First-principles data

Crystal & System & Method & Remark & Core-level Zn 2p3/2 binding energy (from the vacuum level of the adsorbate-free surface, calibrated to one measured line) [eV] \\
\hline
hydroxylated (0001) slab of wurtzite ZnO (bridging OH: 5.6 nm⁻²) & surface Zn atom (bonded to 4 O; 1.2 Å below the adsorbate-free surface's top heavy atom; one of 5 alike) beside reacted SiHMe3 (split into C3H9Si (on O) and H (on Zn)), coverage 0.92 per nm² & HSE06 ΔSCF on r2SCAN+rVV10 geometries & its lab check passed, but had no case like this; the slab has an unscreened polarization field; the slab's own field lowers the top's lines by roughly 0.2 eV against the substrate's; its calibration, in a metal, may not carry over; other products may be lower & 1024.65 \\
bare zinc-blende ZnS(110) & surface Zn atom (bonded to 3 S, and to N of the adsorbate; 0.2 Å below the adsorbate-free surface's top heavy atom) beside intact adsorbed pyridine, coverage 0.82 per nm² & HSE06 ΔSCF on r2SCAN+rVV10 geometries & its lab check passed, but had no case like this; its calibration, in a metal, may not carry over & 1027.08 \\
bare 4H-SiC(11-20) & Zn atom (in C2H5Zn; bonded to C, and to 2 C and 2 Si of the surface) of reacted ZnEt2 (split into C2H5Zn (on C and Si) and C2H5 (on Si)), coverage 0.93 per nm² & r2SCAN ΔSCF on r2SCAN+rVV10 geometries & its lab check passed, but had no case like this; its calibration, in a metal, may not carry over; other products may be lower & 1027.68 \\
clean Cu₂O(111) & Zn atom (in C2H5Zn; bonded to C, and to 2 O and Cu of the surface) of reacted ZnEt2 (split into C2H5Zn (on Cu and O) and C2H5O (with O from the slab, with no bond to the surface)), coverage 0.81 per nm² & PBEsol ΔSCF on r2SCAN+rVV10 geometries & its lab check passed, but had no case like this; another termination may be more stable; the surface is metastable, as it has a lower form; includes a rearrangement of the slab; its calibration, in a metal, may not carry over; other products may be lower & 1026.91 \\